First-principles data

With CAM-B3LYP, we obtain for LiCuAl2SeTe3 (P1) a S-wave velocity of the polycrystalline material of 2.312 km s⁻¹ and a Debye temperature Θ_D from the average sound velocity of 254.5 K. Calculations on Sr6Te5Se (C2/m) with r2SCAN+D3(BJ)-ATM yield a cell volume per atom of 35.9 Å³/atom. With HSE, we obtain for CsHgInBr6 (P312) a theoretical bandgap energy of 3.39 eV. With HSE, we obtain for InGa3P4 (P3m1) (-1.2% biaxial strain in the (10-10) plane) a theoretical E_g (direct) of 1.572 eV, an E_strain of 3.511 meV atom⁻¹ and a mean in-plane stress σ_∥ (positive = tensile) of -2.192 GPa.